r2SCAN meta-GGA predicts that tetragonal Hf4RhAu (P4/mmm) has a PDOS(EF) of hafnium 5d orbitals per eV per atom of Hf of 0.43, a PDOS(EF) of rhodium 4d orbitals per eV per atom of Rh of 0.61 and a PDOS(EF) of gold 5d orbitals per eV per atom of Au of 0.072.